DFT results

We ran rev-vdW-DF2 on the reaction RuO(cod)* → RuO* + cod* on Ru(0001) (cod: 1,5-cyclooctadiene) (remark: this method missed its lab check; the saddle has no imaginary mode on a rigid slab; DFT didn't follow the whole path) and found that its reaction barrier measured from the adsorbed reactant is 1.38 eV.